First-principles data

harmonic transition-state theory on optB88-vdW//rev-vdW-DF2 gives the reaction CH3OH* → CH3O* + H* on Ru(10-15) precovered with 5.9 C2H5 per nm² (1.35 nm² cell) (remark: the same calculation in rev-vdW-DF2 missed its lab check on clean surfaces' barriers; the layer rearranges into a higher form than its reference, and a lower one may exist; the layer rearranges into a lower form than its reference; the layer has a lower arrangement that the search missed; the search may have missed a lower arrangement of the layer) a common logarithm of the rate constant of the back reaction in s⁻¹ per site, at 300 °C and unit coverages of 5.3.
harmonic transition-state theory on optB88-vdW//rev-vdW-DF2 gives the reaction CH3CH2I* → CH3CHI* + H* on Mo(110) precovered with 5.3 I per nm² (1.12 nm² cell) (remark: the same calculation in rev-vdW-DF2 missed its lab check on clean surfaces' barriers; the layer rearranges into a higher form than its reference, and a lower one may exist; the barrier may be too high, as the path starts above the reactants' lowest state) a common logarithm of the rate constant of the back reaction in s⁻¹ per site, at 300 °C and unit coverages of 7.0.
harmonic transition-state theory on optB88-vdW//rev-vdW-DF2 predicts that the dissociation of adsorbed SiCl2I2 into adsorbed SiClI2 and Cl on the Si/Ti-terminated Ti5Si3(0001) surface (remark: the same calculation in rev-vdW-DF2 missed its lab check on barriers; the program warned about an electronic state; it probably has a faster way to split; only an estimate, as no saddle converged; a reactant or product has no intact minimum) has a common logarithm of the rate constant of the back reaction in s⁻¹ per site, at 300 °C and unit coverages of -6.8.
harmonic transition-state theory on RPBE//rev-vdW-DF2 gives the reaction Ru(C6H6)(chd)* → Ru(cyclo[CH2CHCHCHCHCH])(C6H6)* + H* on Al/Ru-terminated RuAl(110) (chd: 1,3-cyclohexadiene) (remark: an adsorbate's ring lies on the surface, and has nearly left its metal; the barrier may be too low, as DFT didn't follow the whole path) a common logarithm of the rate constant of the back reaction in s⁻¹ per site, at 300 °C and unit coverages of 3.0.
harmonic transition-state theory on rev-vdW-DF2 predicts that the reaction Al(dmap)I* → Al(dmap)* + I* on Al/Cu-terminated η2-CuAl(001) (axes b < c < a) (dmap: 1-dimethylamino-2-propoxide) (remark: this method missed its lab check on barriers; the saddle has no imaginary mode on a rigid slab; a lower minimum than the products' lies just after the saddle) has a common logarithm of the rate constant of the back reaction in s⁻¹ per site, at 300 °C and unit coverages of 10.2.
harmonic transition-state theory on optB88-vdW//rev-vdW-DF2 gives the step SiH2Cl2* → SiHCl2* + H* on Si-precovered CsCl-type RuSi(110) (Ru/Si termination, 14.4 Si nm⁻²) (cell cross-section 0.97 nm^2) (remark: the same calculation in rev-vdW-DF2 missed its lab check on clean surfaces' barriers; the surface itself rearranges) a common logarithm of the rate constant of the back reaction in s⁻¹ per site, at 300 °C and unit coverages of 1.4.
harmonic transition-state theory on rev-vdW-DF2 gives the reaction RhCp(CO)2* + O* → Rh(CO)2* + cyclo[CH(O)CHCHCHCH]* on Rh(211) (remark: this method missed its lab check on barriers; the barrier may be far too high, as the path may not begin at the reactant's lowest pose) a common logarithm of the rate constant of the back reaction in s⁻¹ per site, at 300 °C and unit coverages of 4.3.
harmonic transition-state theory on RPBE//rev-vdW-DF2 predicts that Si2H6* dissociation to SiH3SiH2* and H* on the Ni/Si-terminated NiSi(111) surface at a preadsorbed Cl coverage of 6.9 nm⁻² (cell cross-section 1.16 nm^2) (remark: the layer rearranges into a higher form than its reference, and a lower one may exist; the surface itself rearranges) has a common logarithm of the rate constant of the back reaction in s⁻¹ per site, at 300 °C and unit coverages of 9.6.
harmonic transition-state theory on r2SCAN+rVV10//rev-vdW-DF2 predicts that the dissociation of adsorbed CH3CNC(CH2)CH2 into adsorbed CH2C(CH2)NCCH2 and H on the Co/Si-terminated CoSi2(110) surface (remark: the same calculation in rev-vdW-DF2 missed its lab check on barriers) has a common logarithm of the rate constant of the back reaction in s⁻¹ per site, at 300 °C and unit coverages of 8.4.
harmonic transition-state theory on RPBE//rev-vdW-DF2 predicts that the elementary step SiH4* → SiH3* + H* on tetragonal MoSi2(112) (Si termination) with C6H6 pre-adsorbed at 1.8 per nm² (cell cross-section 1.65 nm^2) (remark: an adsorbed state may be short-lived) has a common logarithm of the rate constant of the back reaction in s⁻¹ per site, at 300 °C and unit coverages of 3.4.
harmonic transition-state theory on optB88-vdW//rev-vdW-DF2 predicts that CH4* → CH3* + H* on Al/Co-terminated CoAl(110) with 7.7 CH3 per nm² already adsorbed (cell cross-section 0.91 nm^2) (remark: the same calculation in rev-vdW-DF2 missed its lab check on clean surfaces' barriers; the program warned about an electronic state; the barrier may be too high, as the path starts above the reactants' lowest state) has a common logarithm of the rate constant of the back reaction in s⁻¹ per site, at 300 °C and unit coverages of 8.3.
harmonic transition-state theory on r2SCAN+rVV10//rev-vdW-DF2 gives the reaction NiCl2* → NiCl* + Cl* on Ni-terminated δ-Ni2Si(100) (axes b < a < c) precovered with 5.7 Cl per nm² (cell cross-section 1.05 nm^2) (remark: the same calculation in rev-vdW-DF2 missed its lab check on clean surfaces' barriers; an adsorbed state may be short-lived; the saddle has no imaginary mode on a rigid slab) a common logarithm of the rate constant of the back reaction in s⁻¹ per site, at 300 °C and unit coverages of 4.7.
harmonic transition-state theory on rev-vdW-DF2 gives the reaction Hf(cyclo[CCHCHCHCH])Cl3* → HfCl3* + cyclo[CCHCHCHCH]* on Si-terminated HfSi(210) (axes b < c < a) (remark: this method missed its lab check on barriers; the saddle has no imaginary mode on a rigid slab) a common logarithm of the rate constant of the back reaction in s⁻¹ per site, at 300 °C and unit coverages of 8.8.
harmonic transition-state theory on rev-vdW-DF2 gives the reaction Ir(C2H4)(Cp)* → Ir(C2H4)* + (Cp)* on Ir(100) (remark: this method missed its lab check on barriers) a common logarithm of the rate constant of the back reaction in s⁻¹ per site, at 300 °C and unit coverages of -0.2.
harmonic transition-state theory on r2SCAN+rVV10//rev-vdW-DF2 predicts that the reaction Al(CH3CH(CH2)CH3)(EtCp)* → Al(CH3CH(CH2)CH3)* + (EtCp)* on Al-terminated NiAl(100) (remark: the same calculation in rev-vdW-DF2 missed its lab check on barriers; no saddle, as the path falls straight to the products) has a common logarithm of the rate constant of the back reaction in s⁻¹ per site, at 300 °C and unit coverages of 1.3.
harmonic transition-state theory on rev-vdW-DF2 predicts that CH4* → CH3* + H* on Co/Si-terminated CoSi(100) with 6.8 CH3 per nm² already adsorbed (cell cross-section 1.17 nm^2) (remark: this method missed its lab check on clean surfaces' barriers; the layer rearranges into a higher form than its reference, and a lower one may exist) has a common logarithm of the rate constant of the back reaction in s⁻¹ per site, at 300 °C and unit coverages of 11.2.
harmonic transition-state theory on RPBE//rev-vdW-DF2 predicts that the reaction Si2H6* + Br* → SiH3SiH2* + HBr* on Si-terminated Mo3Si(110) precovered with 7.4 Br per nm² (1.35 nm² cell) (remark: the layer rearranges into a higher form than its reference, and a lower one may exist; an adsorbed state may be short-lived; the barrier may be too low, as DFT didn't follow the whole path) has a common logarithm of the rate constant of the back reaction in s⁻¹ per site, at 300 °C and unit coverages of -1.4.
harmonic transition-state theory on r2SCAN+rVV10//rev-vdW-DF2 predicts that the reaction Si3H8* → SiH3SiHSiH3* + H* on Si-terminated NbSi2(10-12) precovered with 7.8 CH3 per nm² (1.53 nm² cell) (remark: the same calculation in rev-vdW-DF2 missed its lab check on clean surfaces' barriers; the surface itself rearranges; the layer rearranges into a higher form than its reference, and a lower one may exist; an adsorbed state may be short-lived; the barrier may be too high, as the path starts above the reactants' lowest state; may include a further rebuilding of the surface) has a common logarithm of the rate constant of the back reaction in s⁻¹ per site, at 300 °C and unit coverages of 3.8.
harmonic transition-state theory on optB88-vdW//rev-vdW-DF2 predicts that AlH(CH3)2* dissociation to Al(CH3)2* and H* on the Al/Ir-terminated IrAl(110) surface at a preadsorbed Al coverage of 3.9 nm⁻² (cell cross-section 1.02 nm^2) (remark: the same calculation in rev-vdW-DF2 missed its lab check on clean surfaces' barriers; no saddle was found on the path) has a common logarithm of the rate constant of the back reaction in s⁻¹ per site, at 300 °C and unit coverages of 4.8 and a log10 of the reactive sticking coefficient at 300 °C of 0.0.
harmonic transition-state theory on r2SCAN+rVV10//rev-vdW-DF2 predicts that the reaction Ti(cyclo[CCHCHCHCH])(Cp)* → Ti(Cp)* + cyclo[CCHCHCHCH]* on Si/Ti-terminated C54-TiSi2(131) (axes a < b < c) (remark: the same calculation in rev-vdW-DF2 missed its lab check on barriers; the saddle has no imaginary mode on a rigid slab) has a common logarithm of the rate constant of the back reaction in s⁻¹ per site, at 300 °C and unit coverages of 6.4.
harmonic transition-state theory on rev-vdW-DF2 gives the splitting of surface-bound SiH3Cl into adsorbed SiH2Cl and one hydrogen adatom on the silicon-terminated (112) face of tetragonal WSi2 precovered with 12.9 oxygen atoms per square nanometer (cell cross-section 1.24 nm^2) (remark: this method missed its lab check on clean surfaces' barriers; the surface itself rearranges; may include a further rebuilding of the surface) a common logarithm of the rate constant of the back reaction in s⁻¹ per site, at 300 °C and unit coverages of 0.9 and a log10 of the probability of reaction per impinging gas molecule at 300 °C, provided the layer does not block it of -10.1.
harmonic transition-state theory on rev-vdW-DF2 predicts that the reaction Al(N(CH3)2)3Cl* → Al(N(CH3)2)3* + Cl* on Al/Cu-terminated θ-CuAl2(101) (remark: this method missed its lab check on barriers) has a common logarithm of the rate constant of the back reaction in s⁻¹ per site, at 300 °C and unit coverages of 4.5.
harmonic transition-state theory on rev-vdW-DF2 gives the reaction H2* → 2 H* on Si-terminated IrSi(011) (axes b < a < c) precovered with 15.3 Si per nm² (cell cross-section 1.57 nm^2) (remark: this method missed its lab check on clean surfaces' barriers; the surface itself rearranges; the layer is metastable) a common logarithm of the rate constant of the back reaction in s⁻¹ per site, at 300 °C and unit coverages of -4.9.
harmonic transition-state theory on r2SCAN+rVV10//rev-vdW-DF2 predicts that the reaction Ni(tmeda)Cl2* + Al(CH3)3* → Ni(tmeda)Cl* + Al(CH3)3Cl* on Ni(111) (tmeda: tetramethylethylenediamine) (remark: the same calculation in rev-vdW-DF2 missed its lab check on barriers; a bond is so stretched that an adsorbate may be little more than its pieces; the path may rise further; only an estimate, as no saddle converged) has a common logarithm of the rate constant of the back reaction in s⁻¹ per site, at 300 °C and unit coverages of 5.3.
harmonic transition-state theory on RPBE//rev-vdW-DF2 predicts that surface decomposition of SiCl2F2* to SiClF2* + Cl* on the Si termination of Mo5Si3(110) has a common logarithm of the rate constant of the back reaction in s⁻¹ per site, at 300 °C and unit coverages of -1.2 and a log10 of the reactive sticking coefficient at 300 °C of -12.8.
harmonic transition-state theory on RPBE//rev-vdW-DF2 gives the reaction SiH3CH3* → CH3* + SiH3* on Si-terminated PtSi(011) (axes b < a < c) precovered with 5.1 F per nm² (1.58 nm² cell) (remark: the surface itself rearranges; the layer rearranges into a higher form than its reference, and a lower one may exist) a common logarithm of the rate constant of the back reaction in s⁻¹ per site, at 300 °C and unit coverages of -5.9.
harmonic transition-state theory on RPBE//rev-vdW-DF2 predicts that the decomposition of surface-bound Ni(CO)3 to surface-bound Ni(CO)2 and CO on aluminum-terminated Ni2Al3(10-11) has a common logarithm of the rate constant of the back reaction in s⁻¹ per site, at 300 °C and unit coverages of 4.7.
harmonic transition-state theory on rev-vdW-DF2 gives NiCl2* → NiCl* + Cl* on I-precovered, Si-terminated NiSi2(111) (6.1 I/nm²) (cell cross-section 1.15 nm^2) (remark: this method missed its lab check on clean surfaces' barriers; an adsorbed state may be short-lived; further bonds break past the saddle) a common logarithm of the rate constant of the back reaction in s⁻¹ per site, at 300 °C and unit coverages of 9.1.
harmonic transition-state theory on r2SCAN+rVV10//rev-vdW-DF2 gives SiHCl3* ⟶ SiHCl2* + Cl* on a 20.2 nm⁻² Rh-precovered, Si-terminated RhSi(011) surface (MnP type, b < a < c) (cell cross-section 1.58 nm^2) (remark: the same calculation in rev-vdW-DF2 missed its lab check on clean surfaces' barriers; the saddle is mainly another motion than the bond's breaking) a common logarithm of the rate constant of the back reaction in s⁻¹ per site, at 300 °C and unit coverages of -15.2 and a log10 of the reactive sticking coefficient at 300 °C of 0.0.